Calculated properties

Task: estimate the ωB97M-V//ωB97X-D3(BJ) result for the gas-phase dissociation PEt3⁺ → PEt2 + C2H5⁺ (remark: not checked against measurements).
Answer: dissociation energy at 0 K 3.50 eV